r2SCAN run on RhCoCr₄ (Pmma), 2/2 superlattice (remark: doubtful: the cells may be in different spin or electronic states, so their differences needn't come from the stated change) finished: formation energy = 0.33 eV/atom
HSE06 run on BiNbO₄ (bismuth niobate) (Cmc2₁) finished: calculated band gap = 3.71 eV [lab value: BiNbO4 (phase not stated): band gap 3.5 eV]
PBEsol run on Ir₂NbTiSiGe (P6̄m2), 2/2 superlattice finished: shear modulus (Hill average) = 96.21 GPa, Young's modulus (Hill average) = 253.9 GPa, elastic constant C11 = 416.7 GPa, elastic constant C12 = 248.9 GPa, elastic constant C13 = 102.6 GPa, elastic constant C33 = 396.7 GPa
r2SCAN+D3(BJ) run on ordered Cd₀.₅Hg₀.₅O (P2₁/c), 2/2 superlattice finished: calculated band gap = 0.49 eV